An Ag dopant on an In site in bixbyite In₂O₃ (space group Ia3̄, cubic) (charge -1, spin 1/2, on the In site with 6 O at a mean 2.19 Å, about C2 symmetry, nucleus: O with 3 In at 2.13 to 2.18 Å and 1 Ag at 2.29 Å, 2.29 Å from the atom with the most spin, mean of 2 alike) was studied in hybrid DFT (HSE06), where its ¹⁷O principal hyperfine coupling constant (smallest in magnitude) equals -18.6 MHz, its intermediate-magnitude principal value of the ¹⁷O hyperfine tensor equals -18.7 MHz, its largest-magnitude principal value of the ¹⁷O hyperfine tensor equals -69.2 MHz and its core-polarization contribution to the ¹⁷O isotropic hyperfine coupling constant equals 14.3 MHz.
Within hybrid DFT (HSE06), an As–Si defect pair (As_Ge–Si_Ge) in argutite (GeO₂) (charge 0, spin 1/2, about C2v symmetry, nucleus: O with 2 Ge at 1.86 to 1.88 Å and 1 As at 1.95 Å, 1.95 Å from the atom with the most spin, mean of 2 alike) (remark: this charge is never the stable one) is found to have a ¹⁷O principal hyperfine coupling constant (smallest in magnitude) of -104 MHz, an intermediate-magnitude principal value of the ¹⁷O hyperfine tensor of -105 MHz, a largest-magnitude principal value of the ¹⁷O hyperfine tensor of -138 MHz and a core-polarization contribution to the ¹⁷O isotropic hyperfine coupling constant of 7.22 MHz.
Within hybrid DFT (HSE06), a P–vacancy defect pair (P_Si–V_Hf) in hafnon (HfSiO₄) (charge 0, spin 1/2, about C1 symmetry, nucleus: O with 1 Si at 1.61 Å and 2 Hf at 2.12 to 2.28 Å, 2.75 Å from the atom with the most spin) (remark: this charge is never the stable one) is found to have a ¹⁷O principal hyperfine coupling constant (smallest in magnitude) of 2.89 MHz, an intermediate-magnitude principal value of the ¹⁷O hyperfine tensor of 3.06 MHz, a largest-magnitude principal value of the ¹⁷O hyperfine tensor of -9.20 MHz and a core-polarization contribution to the ¹⁷O isotropic hyperfine coupling constant of 3.12 MHz.
Within hybrid DFT (HSE06), a Li–O defect pair (Li_Al–O_N) in wurtzite AlN (charge +1, spin 1, about Cs symmetry, nucleus: O with 3 Al at 1.87 to 1.88 Å and 1 Li at 1.94 Å, part of the defect, 3.45 Å from the atom with the most spin) is found to have a ¹⁷O principal hyperfine coupling constant (smallest in magnitude) of -0.08 MHz, an intermediate-magnitude principal value of the ¹⁷O hyperfine tensor of 0.25 MHz, a largest-magnitude principal value of the ¹⁷O hyperfine tensor of 0.79 MHz and a core-polarization contribution to the ¹⁷O isotropic hyperfine coupling constant of 0.24 MHz.
Within hybrid DFT (HSE06), Se on O's site in monoclinic ZrO2 (space group P21/c) (charge +1, spin 1/2, on the O site with 3 Zr at a mean 2.09 Å, about C1 symmetry, nucleus: O with 3 Zr at 2.09 to 2.20 Å, 2.58 Å from the atom with the most spin) (remark: this charge is never the stable one) is found to have a ¹⁷O principal hyperfine coupling constant (smallest in magnitude) of -4.80 MHz, an intermediate-magnitude principal value of the ¹⁷O hyperfine tensor of -5.02 MHz, a largest-magnitude principal value of the ¹⁷O hyperfine tensor of -26.5 MHz and a core-polarization contribution to the ¹⁷O isotropic hyperfine coupling constant of 5.86 MHz.
Within hybrid DFT (HSE06), a Si–Zn defect pair (Si_Al–Zn_Al) in alpha-Al₂O₃ (space group R3̄c, rhombohedral) (charge -1, spin 1/2, about C1 symmetry, nucleus: O with 3 Al at 1.79 to 1.91 Å, 2.36 Å from the atom with the most spin) (remark: this charge is never the stable one) is found to have a ¹⁷O principal hyperfine coupling constant (smallest in magnitude) of -97.5 MHz, an intermediate-magnitude principal value of the ¹⁷O hyperfine tensor of -97.6 MHz, a largest-magnitude principal value of the ¹⁷O hyperfine tensor of -138 MHz and a core-polarization contribution to the ¹⁷O isotropic hyperfine coupling constant of 9.36 MHz.
Within hybrid DFT (HSE06), C on O's site next to Sc on Hf's site in HfZrO4 (space group Pc) (polar orthorhombic phase, Hf and Zr in alternate (001) planes, charge 0, spin 1/2, on the O site with 2 Hf and 1 Zr at a mean 2.11 Å, about C1 symmetry, nucleus: O with 1 C at 1.39 Å, 1 Sc at 2.05 Å and 1 Zr at 2.12 Å, 1.39 Å from the atom with the most spin) (remark: this charge is never the stable one) is found to have a ¹⁷O principal hyperfine coupling constant (smallest in magnitude) of 7.85 MHz, an intermediate-magnitude principal value of the ¹⁷O hyperfine tensor of 9.50 MHz, a largest-magnitude principal value of the ¹⁷O hyperfine tensor of -68.1 MHz and a core-polarization contribution to the ¹⁷O isotropic hyperfine coupling constant of 21.2 MHz.
Within hybrid DFT (HSE06), a Ge–H defect pair (Ge_Y–Hᵢ) in cubic Y₂O₃ (charge -1, spin 1/2, on the Y site with 6 O at a mean 2.28 Å, about C1 symmetry, nucleus: O with 1 H at 0.99 Å and 3 Y at 2.28 to 2.38 Å, 3.23 Å from the atom with the most spin) (remark: this charge is never the stable one) is found to have a ¹⁷O principal hyperfine coupling constant (smallest in magnitude) of -29.9 MHz, an intermediate-magnitude principal value of the ¹⁷O hyperfine tensor of -30.1 MHz, a largest-magnitude principal value of the ¹⁷O hyperfine tensor of -49.0 MHz and a core-polarization contribution to the ¹⁷O isotropic hyperfine coupling constant of 4.63 MHz.